## Ga3Al3P2As4 (Pmm2, no. 25), Si-on-Ga substitution (next to 3 As and 1 P), on 1 of 6 sublattice sites
r²SCAN results
substitution energy E_sub: 1.8 eV

## Ca4IrO6 (R-3c, no. 167), Bi-on-Ir substitution, on 1 of 4 sublattice sites
GGA-PBEsol results
substitution energy E_sub: 0.7 eV

## fluorite-type PtSn2, vanadium-on-Sn substitution, on 1 of 16 sublattice sites
GGA-PBEsol results
remark: doubtful
substitution energy E_sub: 0.9 eV

## chalcopyrite magnesium silicon phosphide (I-42d, no. 122), Nb-on-Mg substitution, on 1 of 10 sublattice sites
MACE-MPA-0 (machine-learned potential) results
substitution energy E_sub: 1.4 eV

## chalcopyrite AGS (I-42d, no. 122), Mo-on-Ga substitution, on 1 of 10 sublattice sites
r²SCAN+D3(BJ) results
substitution energy E_sub: 2.1 eV

## Y3Zr3TaN8 (R-3m), Pb substituting for Zr, 1 in 12
GGA-PBEsol results
substitution energy E_sub: 6.9 eV

## RaPdO2 (Cmcm), Se substituting for O, 1 in 16
GGA-PBEsol results
substitution energy E_sub: 1.8 eV

## Sc6SiSe3S2 (C2/m, no. 12), In-on-Sc substitution (site 2 of 2), on 1 of 18 sublattice sites
r²SCAN+D3(BJ) results
remark: doubtful: it includes the strain energy of another functional's geometry
substitution energy E_sub: 3.7 eV

## TaCr2 (Fd-3m, no. 227), Mn-on-Cr substitution, on 1 of 16 sublattice sites
MACE-MPA-0 (machine-learned potential) results
substitution energy E_sub: -0.3 eV

## Y2Ir3GaSi4 (P-4m2, no. 115), Al-on-Ga substitution, on 1 of 4 sublattice sites
r²SCAN+D3(BJ)-ATM+SOC results
substitution energy E_sub: -0.5 eV

## LaNiBi (P63/mmc, no. 194), Cd-on-Bi substitution, on 1 of 12 sublattice sites
rMS-RPBEl results
remark: doubtful: it includes the strain energy of another functional's geometry
substitution energy E_sub: 1.8 eV

## La8Rh5Co (I-4, no. 82), Ru-on-Rh substitution (site 1 of 2), on 1 of 10 sublattice sites
WC results
remark: doubtful: it includes the strain energy of another functional's geometry
substitution energy E_sub: 1.2 eV

## A15 Mo3Sn, Al-on-Mo substitution, on 1 of 24 sublattice sites
r²SCAN results
substitution energy E_sub: 0.4 eV

## Rb2ZnAsH (P21/m, no. 11), Al-on-Zn substitution, on 1 of 6 sublattice sites
r²SCAN+D3(BJ)-ATM results
substitution energy E_sub: 0.5 eV

## ordered Sr0.75Ca0.25Al2 (Cm, no. 8), La-on-Sr substitution (next to 12 Al, 1 Ca and 3 Sr), on 1 of 9 sublattice sites
GGA-PBEsol results
substitution energy E_sub: -0.6 eV

## LaRh3 (C2/m), Pt substituting for Rh (site 3 of 3), 1 in 27
r²SCAN+D3(BJ)-ATM results
substitution energy E_sub: -0.8 eV